crystal, symmetry, system, theory, remark, magnetic moment [μB per atom], lab value
FeMgNaF6, P-31c, -, r2SCAN, -, 0.00, -
ReWS4, P-6m2, pressurized to 1 GPa, rev-vdW-DF2, -, 0.04, -
MnAgBaF6, Cc, -, PBE+U, -, 0.44, -
rutile CrO2, P42/mnm, -, PBEsol, not the ground state, 0.00, "saturation moment per atom = 0.67 μB (rutile, magnetization)"
KNiV3O9, R3, -, PBE+U, -, 0.14, -
Ga3Co2Eu, Cmcm, -, PBE+U, -, 1.19, -
CoFeMn, I4mm, shear strain of +2.25% between the [100] and [001] directions, PBEsol, doubtful, 0.42, -
VWS4, P-6m2, -, r2SCAN, -, 0.16, -
NiMoSi, F-43m, -, revPBE, -, 0.57, -
Ti3MgSr4O10, I4/mmm, -, PBE, -, 0.05, -
EuB2TiO6, R-3, -, PBE+U, -, 0.70, -
Ba2InReO6, Fm-3m, -, PBE, -, 0.20, -
Bh CoPt, P-6m2, -, LAK, -, 1.17, "CoPt (L1_0, P4/mmm): saturation moment per atom = 0.95 μB (sample only partially ordered, neutron diffraction)"
Al8Fe4Zr, I4/mmm, ferromagnetic order, PBEsol, -, 0.36, -
Re3Se5S, -, 2D sheet, HSE03, -, 0.33, -
VMoS3Se, P3m1, biaxially strained by -1.2% in the (0001) plane, WC, -, 0.07, -
iron dibromide, -, 2D sheet, HSE03, -, 1.33, -
V3InO6, R3, spins alternating (10-10) planes, PBE+U, -, 0.00, -
L10 PdNi, -, shear strain of +1.2% between the [100] and [001] directions, PBEsol, -, 0.53, -
Mn2As, P-62m, -, PBE, -, 1.68, -
BiMn2VO7, Cm, +1% biaxial strain in the (001) plane, LAK, -, 0.73, -
InAgPdCo, F-43m, pressurized to 4 GPa, SCAN, -, 0.48, -
RuTiZrSr3O9, P3m1, "ε_[0001] = -2.4%, uniaxial", r2SCAN, -, 0.13, -
Fe2Li7KO6, C2/m, -, r2SCAN, -, 0.00, -
FeZnTe2, P-4m2, "+3.6% biaxial strain in the (001) plane, other dimensions held", rev-vdW-DF2, -, 0.00, -
inverse Heusler NiMn2Si, F-43m, -, PBEsol, not the ground state, 0.87, -
FeCo2Ni, P4/mmm, -, PBE, -, 1.62, -
Co, Fm-3m, -, revPBE, -, 1.70, saturation moment per atom = 1.7 μB (close-packed cubic)
K2NiF4-type VSr2O4, -, "(110)-plane biaxial strain: +1.5%, cell clamped out of plane", vdW-DF-cx, -, 0.12, -
Al4CoRhFe2, P4/mmm, -, RPBE, -, 0.15, -
W2VN3, Immm, -, rSCAN, not the ground state, 0.35, -
HfMoTi2O8, Cmm2, -, HSE06, -, 0.17, -